Calculated properties

When an N atom (in C10H26HfN3; bonded to 2 C and Hf; one of 2 alike) of the adsorbed product of the step O-Hf(NEt2)3* → O-Hf(NHEt)(NEt2)2* + CH2=CH2 (earlier: Hf(NEt2)4 binds at O-H and loses NEt2 as HNEt2) on hydroxylated α-cristobalite SiO<sub>2</sub>(101) (single silanols, 4.9 OH/nm²) (coverage 0.61 × 10¹⁴ cm⁻²) is calculated with PBEsol ΔSCF on r2SCAN+rVV10 geometries (remark: its lab check passed, but had no case like this; the product may have lower forms), the N 1s binding energy (referenced to the vacuum level of the adsorbate-free surface, calibrated to one measured line) is 402.85 eV.
We ran r2SCAN ΔSCF on r2SCAN+rVV10 geometries on an N atom (bonded to 2 C and Hf, and to Si of the surface) of intact adsorbed Hf(NMe2)4 on a-Si<sub>3</sub>N<sub>4</sub> with 4.3 NH<sub>2</sub>/nm² and 4.3 NH/nm² (coverage 0.86 × 10¹⁴ cm⁻²) (remark: its lab check passed, but had no case like this; one small patch, and a learned potential made the glass; the surface is metastable, as it has a lower form; a bond of the surface opens) and found that its N 1s binding energy (referenced to the vacuum level of the adsorbate-free surface, calibrated to one measured line) is 403.57 eV, its binding energy offset of the nitrogen 1s photoemission peak from the substrate's own peak is 2.55 eV, its N 1s initial-state shift vs. the substrate line is 2.36 eV and its core-hole screening contribution to the N 1s BE shift relative to the substrate signal is 0.19 eV.
When an N atom (in C9H24HfN3; bonded to 2 C and Hf, and to Hf of the surface) of the adsorbed product of the step O-H* + Hf(NEtMe)4 → O-Hf(NEtMe)3* + HNEtMe on hydroxylated monoclinic HfO2(001), with 7.6 bridging OH per nm² (coverage 0.95 per nm²) is calculated with PBEsol ΔSCF on r2SCAN+rVV10 geometries (remark: its lab check passed, but had no case like this; the product may have lower forms), the N 1s binding energy (referenced to the vacuum level of the adsorbate-free surface, calibrated to one measured line) is 402.88 eV.
We ran r2SCAN ΔSCF on r2SCAN+rVV10 geometries on an N atom (in C4H12N2Ti; bonded to 2 C and Ti, and to Ru of the surface) of the adsorbed product of the step Ti(NMe2)3* → Ti(NMe2)2* + NMe2* (earlier: Ti(NMe2)4 dissociates at its bond to NMe2) on Ru(0001) (clean surface) (coverage 0.99 × 10¹⁴ cm⁻²) (remark: its lab check passed, but had no case like this; the product may have lower forms) and found that its binding energy E<sub>b</sub> of the nitrogen 1s level with respect to the Fermi energy after calibration to one experimental line is 398.34 eV.
When an N atom (bonded to O, and to Ir of the surface) of intact adsorbed NO on Ir(111), with a quarter layer of O in fcc hollows (2×2) (coverage 0.98 per nm²) is calculated with RPBE ΔSCF on r2SCAN+rVV10 geometries, the binding energy E<sub>b</sub> of the nitrogen 1s level with respect to the Fermi energy after calibration to one experimental line is 400.63 eV.
We ran PBEsol ΔSCF on r2SCAN+rVV10 geometries on an N atom (bonded to N) of intact adsorbed N2O on non-crystalline Al<sub>2</sub>O<sub>3</sub> carrying 7.2 fluorine atoms per nm² of surface (coverage 0.90 × 10¹⁴ cm⁻²) (remark: its lab check passed, but had no case like this; one small patch, and a learned potential made the glass; the surface is metastable, as it has a lower form; less sure, as electrons probably drifted into a level that the hole pulls down) and found that its N 1s binding energy (referenced to the vacuum level of the adsorbate-free surface, calibrated to one measured line) is 409.16 eV.
We ran r2SCAN ΔSCF on r2SCAN+rVV10 geometries on an N atom (in C9H24HfN3; bonded to 2 C and Hf; one of 2 alike) of the adsorbed product of the step Hf(NEtMe)4 → Hf(NEtMe)3* + NEtMe* on clean Si(100)-p(2×2) with buckled dimers (coverage 0.85 × 10¹⁴ cm⁻²) (remark: its lab check passed, but had no case like this; the product may have lower forms) and found that its N 1s binding energy (referenced to the vacuum level of the adsorbate-free surface, calibrated to one measured line) is 403.44 eV.